Q: What does optB88-vdW//r2SCAN+rVV10 give for the reaction [C6H17N2Si]* + Ru(PhEt)(Et-chd) → [C6H17N2Si]Ru(PhEt)* + Et-chd (Ru(PhEt)(Et-chd) = (1-ethyl-1,4-cyclohexadiene)(ethylbenzene)ruthenium) at a full inhibitor layer of bis(dimethylamino)dimethylsilane (bound by SiMe2(NMe2)2 → SiC6H17N2* + ½ H2; 1.9 per nm²) on pristine Ru(0001) (1.57 nm² cell) (remark: not checked against measurements)?
A: The reaction energy with the products still adsorbed, referenced to the separated reactants is 0.82 eV.

Q: What does r2SCAN+rVV10 give for the reaction HfCl4 → HfCl4* (between the inhibitors) at a full inhibitor layer of 3-hexyne (bound by hexyne → C6H9* + ½ H2; 3.3 per nm²), less one molecule per cell, on bare Mo(110) (1.54 nm² cell) (remark: not checked against measurements)?
A: The reaction energy with the products still adsorbed, referenced to the separated reactants is -2.06 eV.